- elementary step Si<sub>2</sub>H<sub>6</sub>* → SiH<sub>3</sub>SiH<sub>2</sub>* + H* on the Si termination of Mo<sub>3</sub>Si(110) at 17.7 nm⁻² F precoverage, A = 1.35 nm²: rev-vdW-DF2 (remark: this method missed its lab check on clean surfaces' barriers; the surface itself rearranges; the layer rearranges into a higher form than its reference, and a lower one may exist; it binds differently on the clean surface) transition-state destabilization relative to the clean surface, both energies referenced to the gas (positive = less stable) 3.70 eV
- H-covered Ge(001)-2×1, with its top layer of Si, reaction H* + H* → H2(g) (recombinative desorption) at neighbouring atoms of two dimers in one row (Si-H and Si-H), 2.56 nm² cell: rev-vdW-DF2//r2SCAN+rVV10 (remark: not checked against measurements) E<sub>rxn</sub> to fully separated products 2.17 eV, reaction energy, final state = products on the surface before desorption 2.11 eV, desorption energy of the gaseous product 0.06 eV